Simulation summary

With SCAN, we obtain for KMoOsO6 (P312) a heat of formation of -1.7 eV per atom.

With PET-OMat-S (machine-learned potential), we obtain for Cs$_{2}$Rh$_{2}$NiS$_{4}$ (Cmme, no. 67) a heat of formation of -0.7 eV per atom.